Calculated properties

We ran r2SCAN+U on Sr5Fe4WO15 (C2/m) and found that its nearest-neighbour bond length d(W–O) is 1.90 Å, its nearest-neighbour bond length d(Fe–O) is 1.91 Å and its nearest-neighbour bond length d(Sr–O) is 2.68 Å.
When C14H12MnNO3 (P-1) is calculated with r2SCAN+rVV10, the dE_g/dP is 5.9 meV/GPa, the computed band gap volume deformation potential is -0.07 eV, the computed direct-gap volume deformation potential aV is 0.18 eV and the K is 11.9 GPa.
When Fe4Pd5Pt2 (C2/m) is calculated with r2SCAN, the heat of formation is -0.19 eV/atom.
When CoLa4Ru3Si4 (P-4m2) is calculated with r2SCAN, the Vzz(Co) is -6.62 ×10²¹ V/m², the EFG asymmetry parameter η at the Co site is 0.00, the unsigned quadrupole coupling constant (QCC) of Co is 67.2 MHz and the highest NQR transition frequency for Co is 14.4 MHz.
When K2PaS4Sr (P2/m) is calculated with HSE06, the computed lowest direct bandgap is 2.12 eV.
We ran HSE06 on C16H16 (P-4n2) and found that its computed bandgap is 4.20 eV.
When Ba2O6PuY (C2/m) is calculated with r2SCAN, the energy above hull (E_hull) is 0.0 meV per atom, the cohesive energy is 6.22 eV/atom, the D_calc is 7.18 g cm⁻³ and the formation energy per atom including spin-orbit coupling is -3.411 eV/atom.
We ran r2SCAN on Ga2Sr2Zn3 (C2/m) and found that its unsigned quadrupole coupling constant (QCC) of Ga is 18.1 MHz and its highest NQR transition frequency for Ga is 9.08 MHz.
We ran r2SCAN on Ag6Ge2Sr (P4/mmm) and found that its cell volume per atom is 19.7 Å³ per atom.
We ran r2SCAN+rVV10 on AgBr5Tl2Zn (Cmc2_1) and found that its occupied Zn 3d band center relative to the valence band maximum is -6.85 eV, its 4p-projected electron count per Br site in the occupied bands is 5.5 and its occupied Br 4p band center relative to the valence band maximum is -2.57 eV.
We ran r2SCAN on AsBiNi (P2_1/c) and found that its ħω_p (intraband, unscreened) is 4.17 eV, its lowest unscreened intraband plasma energy over electric-field directions is 3.96 eV, its lowest bulk plasmon energy is 17.64 eV, its αs (opaque sample) is 38 %, its VLT (10 nm film) is 14 % and its bandwidth of hyperbolic dispersion is 0.00 eV.
When Ga4Sr5 (C2/m) is calculated with r2SCAN, the elastic shear modulus is 14.9 GPa, the tensile modulus is 37.5 GPa, the negative ratio of transverse to axial strain is 0.26, the D_calc is 4.05 g cm⁻³, the K is 23.0 GPa and the elastic anisotropy index Aᵁ is 2.8.
We ran r2SCAN on Co2Zn (I4/mmm) and found that its average Bader volume per Co atom is 11.4 Å3 and its average Bader volume per Zn atom is 11.9 Å3.
We ran r2SCAN on Ba2Ga6PdPt (R-3m) and found that its average Bader volume per Ba atom is 27.9 Å3, its average Bader volume per Pd atom is 21.7 Å3, its average Bader volume per Pt atom is 28.0 Å3 and its average Bader volume per Ga atom is 19.8 Å3.
When Au2GeSb (R-3m) is calculated with r2SCAN, the average Bader volume per Au atom is 23.0 Å3, the average Bader volume per Ge atom is 16.1 Å3 and the average Bader volume per Sb atom is 22.3 Å3.
When Cu2FeNi5 (I4/mmm) is calculated with r2SCAN with spin–orbit coupling, the magnetic anisotropy constant K is -0.55 MJ/m³, the E_MCA is -0.050 meV per magnetic atom and the magnetic polarization J (spin only) is 0.84 T.
We ran r2SCAN on FeP2Ru (P2_1/m) and found that its heat of formation is -0.52 eV/atom.
We ran r2SCAN on AsCu8 (I4/mmm) and found that its interband imaginary permittivity ε″ at 3 eV is 9.4 and its interband imaginary permittivity ε″ at 5 eV is 6.9.
We ran r2SCAN on Al4Ir5Zn (P4/mmm) and found that its ρλ along the worst axis is 26.5 ×10⁻¹⁶ Ω m².
We ran r2SCAN on ScHfCu4 (F-43m) and found that its reflectivity at 450 nm is 48 %, its reflectivity at 550 nm is 52 %, its reflectivity at 633 nm is 51 % and its reflectivity at 650 nm is 51 %.
We ran r2SCAN on Ca2Ge3Pt4 (Cmce) and found that its cell volume per atom is 17.9 Å³ per atom.
We ran r2SCAN+rVV10 on NaLi2I2Br (Cmc21) and found that its energy above hull (E_hull) is 50 meV per atom, its cohesive energy is 2.94 eV/atom, its D_calc is 3.15 g cm⁻³ and its formation energy per atom including spin-orbit coupling is -1.463 eV/atom.
When In2ScY2 (Immm) is calculated with r2SCAN, the ħω_p is 2.90 eV, the √⟨v_F²⟩ is 4.00 ×10⁵ m/s, the λ × ρ0 is 25.3 ×10⁻¹⁶ Ω m², the ωp,min is 1.91 eV, the ħω_p (max) is 3.97 eV and the figure of merit ρλ along the optimal transport axis is 15.1 ×10⁻¹⁶ Ω m².
When Bi6CaO20P4 (P-1) is calculated with r2SCAN, the electron density-of-states effective mass is 3.9 m₀, the effective conduction band density of states (300 K) is 2e+20 per cm³, the energy offset of the second conduction band from the first is 0.30 eV, the effective mass of a hole (m*h) is 4.6 m₀, the valence-band density-of-states effective mass is 8.2 m₀ and the VB effective density of states at room temperature is 5.9e+20 per cm³.